Au2In5Sn3 (space group P1) was studied in r²SCAN+SOC (remark: doubtful: it includes the strain energy of another functional's geometry), where its energy of mixing from AuSn4 and AuIn4 in the Ccce structure equals -13.69 meV/atom.